Computed values

We ran rev-vdW-DF2//r²SCAN+rVV10 on the etch step *Al + *OH + HF(g) + NH3(g) → *Al-F + H2O(g) + NH3(g) (HF turning OH into H2O, with NH3 as the proton's relay) on hydroxylated α-Al₂O₃(11̄02) with 4.1 terminal and 4.1 bridging OH per nm² (1.22 nm² cell) (remark: not checked against measurements; a better way to the gas may need less) and found that its desorption energy of both gaseous products is 2.54 eV.